DFT results

Formula & System & Theory & Remark & Thermochemical threshold energy at 0 K [eV] \\
\hline
the gas-phase dissociative electron attachment e⁻ + FeO(OH) → Fe(OH) + O⁻ & - & CCSD(T)//ωB97X-D3(BJ) & not checked against measurements; some of this molecule's thresholds have a large triples correction; a ground state's spin is unsure & 3.32 \\
gas-phase ion-pair dissociation e⁻ + TiHCl → TiCl⁺ + H⁻ + e⁻ & - & B2GP-PLYP-D3(BJ)//ωB97X-D3(BJ) & not checked against measurements & 9.20 \\
gas-phase dissociative ionization e⁻ + SiCl3(dmp) → SiCl2(dmp) + Cl⁺ + 2 e⁻ & dmp: 3-dimethylaminopropyl & r2SCAN-D4//ωB97X-D3(BJ) & not checked against measurements & 17.38 \\
the gas-phase dissociative electron attachment e⁻ + Mo(MeCp)(CO)2 → Mo(CO)2 + MeCp⁻ & - & PBE0-D3(BJ)//ωB97X-D3(BJ) & not checked against measurements; a ground state's spin is unsure & 2.73 \\
gas-phase electron-impact dissociative ionization e + CF$_{3}$CH$_{2}$OH → CF$_{3}$⁺ + CH$_{2}$OH + 2e & parent molecule: 2,2,2-trifluoroethanol & PBE0-D3(BJ)//ωB97X-D3(BJ) & - & 12.97 \\
the gas-phase dissociative electron attachment e⁻ + Si(GeH3)Cl3 → SiCl3 + GeH3⁻ & - & ωB97M-V//ωB97X-D3(BJ) & not checked against measurements & 1.54 \\
the gas-phase dissociative electron attachment e⁻ + OsH4 → OsH3 + H⁻ & - & PBE0-D3(BJ)//ωB97X-D3(BJ) & not checked against measurements & 2.30 \\
appearance of H⁺ from gaseous ZnH(SiH$_{3}$) under electron impact (co-products: Zn(SiH$_{3}$) + 2 e⁻) & - & CCSD(T)//ωB97X-D3(BJ) & not checked against measurements & 16.86 \\
gas-phase EI fragmentation FeCl(CO)$_{3}$ + e⁻ → [Fe(CO)$_{3}$]⁺ + Cl + 2e⁻ & - & B2GP-PLYP-D3(BJ)//ωB97X-D3(BJ) & not checked against measurements; a ground state's spin is unsure & 10.86 \\
dissociation of an isolated SeH(SiH$_{3}$) molecule into Se(SiH$_{3}$) and H⁻ upon capture of a free electron & - & PBE0-D3(BJ)//ωB97X-D3(BJ) & not checked against measurements & 2.60 \\
appearance of O⁺ from gaseous IrO$_{2}$(OH) under electron impact (co-products: IrO(OH) + 2 e⁻) & - & PBE0-D3(BJ)//ωB97X-D3(BJ) & not checked against measurements & 18.33 \\
the gas-phase dissociative electron attachment e⁻ + HCOOH → HCO + OH⁻ & parent molecule: formic acid & CCSD(T)//ωB97X-D3(BJ) & not checked against measurements & 2.83 \\
appearance of H⁺ from gaseous W(O)H under electron impact (co-products: WO + 2 e⁻) & - & B2GP-PLYP-D3(BJ)//ωB97X-D3(BJ) & not checked against measurements; a ground state's spin is unsure & 16.17 \\
appearance of Cl⁺ from gaseous WCl$_{2}$ under electron impact (co-products: WCl + 2 e⁻) & - & PBE0-D3(BJ)//ωB97X-D3(BJ) & not checked against measurements; a ground state's spin is unsure & 17.47 \\
the gas-phase dissociative electron attachment e⁻ + TaH5 → TaH4 + H⁻ & - & CCSD(T)//ωB97X-D3(BJ) & not checked against measurements & 1.96 \\
the gas-phase dissociative electron attachment e⁻ + SeMe(vinyl) → SeMe + C2H3⁻ & - & B2GP-PLYP-D3(BJ)//ωB97X-D3(BJ) & not checked against measurements & 2.50 \\
the gas-phase dissociative electron attachment e⁻ + GeF3Cl → GeF3⁻ + Cl & - & r2SCAN-D4//ωB97X-D3(BJ) & not checked against measurements & 0.31 \\
the gas-phase ion-pair formation e⁻ + SeMe(SH) → SeMe⁺ + SH⁻ + e⁻ & - & B2GP-PLYP-D3(BJ)//ωB97X-D3(BJ) & not checked against measurements & 8.97 \\
gas-phase ion-pair formation e⁻ + PGMEA → CH3OCH2CH(CH3)OCO⁺ (as loosely held pieces) + CH3⁻ + e⁻ & parent molecule: 1-methoxy-2-propyl acetate & B2GP-PLYP-D3(BJ)//ωB97X-D3(BJ) & not checked against measurements & 9.75 \\
gas-phase dissociative ionization e⁻ + BuPO3H2 → CH3CH2CH2CH2PO2OH + H⁺ + 2 e⁻ & parent molecule: butylphosphonic acid & CCSD(T)//ωB97X-D3(BJ) & not checked against measurements & 18.51 \\
the gas-phase dissociative ionization e⁻ + SbBr2 → SbBr⁺ + Br + 2 e⁻ & - & ωB97M-V//ωB97X-D3(BJ) & not checked against measurements & 10.80 \\
gas-phase ion-pair formation e⁻ + n-C3F7OCF=CF2 → CF3CF2CFOCFCF2⁺ + F⁻ + e⁻ & parent molecule: perfluoro(propyl vinyl ether) & PBE0-D3(BJ)//ωB97X-D3(BJ) & not checked against measurements & 9.77 \\
gas-phase dissociative ionization e⁻ + PH2(NHMe) → PH(NHMe) + H⁺ + 2 e⁻ & - & PBE0-D3(BJ)//ωB97X-D3(BJ) & not checked against measurements & 16.69 \\
gas-phase dissociative ionization e⁻ + B(NMe3) → B⁺ + NMe3 + 2 e⁻ & - & B2GP-PLYP-D3(BJ)//ωB97X-D3(BJ) & not checked against measurements & 9.37 \\